{"compound": "gas-phase reaction MnI2 → MnI + I", "method": "a collision-limit estimate on CCSD(T)//PBE0-D3(BJ)", "remark": "not checked against measurements", "log10(k∞,max/s⁻¹) at 200 °C": -17.8, "log10(k∞,max/s⁻¹) at 300 °C": -11.8, "log10(k∞,max/s⁻¹) at 400 °C": -7.6}
{"compound": "Au adatom on free-standing penta-PdSe₂ monolayer", "method": "HSE06", "remark": "depends on the cell's size; a hybrid suits the metal reservoir poorly; not checked against measurements", "E^f[D^0] with fcc Au as the Au reservoir [eV]": 1.91}
{"compound": "gaseous ZrBr2", "system": "name: zirconium dibromide", "method": "ωB97M-V//ωB97X-D3(BJ)", "remark": "not a one-electron transition, so may not be a spectrum's first strong band", "change in cation energy upon geometry optimization from the neutral structure [eV]": -0.26}
{"compound": "N DB (neighbors: 2 Ga, 1 Al) with H added, close to the interface between Al₂O₃ and Al₀.₂₅Ga₀.₇₅N(0001)", "system": "1.3 Å into the Al0.25Ga0.75N from interface 2, the N face, (000-1), of Al0.25Ga0.75N against Al2O3", "method": "HSE06", "remark": "one site in one model; shallow levels aren't counted; a lower structure may be missing", "sole stable charge state within the Al₀.₂₅Ga₀.₇₅N band gap [e]": 0.00}
{"compound": "W at the Σ19 symmetric tilt GB with boundary plane (116) and tilt axis [11̄0] in bcc Mo", "system": "substituting for Mo, 3.27 solute atoms per nm²", "method": "PBEsol + Landauer transport", "remark": "the same calculation in r2SCAN missed its lab check on pure metals' clean boundaries; the solute hardly binds there; the solute's site lies off the boundary plane; may not be converged", "solute-induced increase in specific grain boundary resistance [fΩ m²]": 0.009, "specific resistance (resistance × area) [fΩ m²]": 0.829, "mean electron reflectivity [%]": 51.4, "Landauer conductance per unit cross-sectional area [×10¹⁵ S/m²]": 0.6197}
{"compound": "gaseous Ge(SH)4⁺", "system": "doublet, cation of: tetrakis(sulfanyl)germane", "method": "ωB97X-D3(BJ)", "min. Ge-S distance (centre to ligand) [Å]": 2.156, "longest Ge–S distance from the central atom to a ligand [Å]": 2.257, "smallest angle between two Ge–S bonds at the same Ge atom [°]": 78, "widest angle at germanium between two Ge–S bonds [°]": 122}
{"compound": "β-gallium oxide", "space_group": "C2/m", "system": "Zn incorporated on the Ga sublattice (Zn_Ga), charge -1, on the Ga site with 6 O at 1.94 to 2.07 Å, atom: O with 2 Ga at 1.81 to 1.90 Å and 1 Zn at 2.03 Å, 2.0 Å from the defect", "method": "PBEsol ΔSCF on r2SCAN geometries", "remark": "such values missed their lab check", "oxygen 1s core-electron binding energy minus its value at the same site in the defect-free lattice [eV]": -0.80, "O 1s BE shift referenced to the mean over O sites in the pristine host [eV]": -1.02}
{"compound": "an isolated pair of neutral Mo and Tc atoms", "system": "lowest electronic state found, relative to the separate atoms", "method": "scalar-relativistic r2SCAN", "remark": "not checked against measurements", "two-body interaction energy at 0.7 Å separation [eV]": 878.3, "two-body interaction energy at 0.8 Å separation [eV]": 520.2, "two-body interaction energy at 0.9 Å separation [eV]": 303.3}
{"compound": "gas-phase reaction CoI2 → CoI + I", "method": "a collision-limit estimate on ωB97M(2)//PBE0-D3(BJ) with Lindemann falloff", "remark": "not checked against measurements; spin-orbit coupling is treated only roughly", "log10 of an upper bound on the rate constant in s⁻¹ at 300 °C, in 100 Pa of N₂": -14.1}
{"compound": "(101) surface of α-cristobalite SiO₂ with a single-silanol density of 4.9 nm⁻²", "system": "Sn atom (in a molecule with no bond to the surface; bonded to 4 N) of intact adsorbed Sn(NMe2)4, coverage 0.61 per nm²", "method": "r2SCAN ΔSCF on r2SCAN+rVV10 geometries", "remark": "its lab check passed, but had no case like this; its calibration, in a metal, may not carry over", "Sn 3d5/2 core ionization energy (relative to the vacuum level of the surface with no adsorbate, calibrated using one experimental peak) [eV]": 492.76}
{"compound": "native oxide of molybdenum, modeled as amorphous MoO₃ with 4.1 OH per nm²", "system": "HfCl4 adsorbed on a full inhibitor layer of acetic acid (bound by AcOH + OH* → C2H3O2* + H2O; 4.1 per nm²), 1.46 nm² cell, gas at 10 Pa", "method": "transition-state theory on rev-vdW-DF2//r2SCAN+rVV10", "remark": "not checked against measurements; a structure isn't fully relaxed; one patch of a glass that a learned potential made; the reference layer relaxed to a lower form; with estimated vibrations", "log10 of the equilibrium fractional coverage by the intact molecule at 250 °C, ignoring reactions": -3.9}
{"compound": "monoclinic ZrO2", "space_group": "P21/c", "system": "interstitial As", "method": "DD-RSH-CAM", "remark": "a lower state may be missing; an unsure finite-size correction; this method missed its lab check", "charge-state transition level (+5/+3) referenced to the VBM [eV]": 2.07, "charge-state transition level (+5/+3) under the CBM [eV]": 4.22}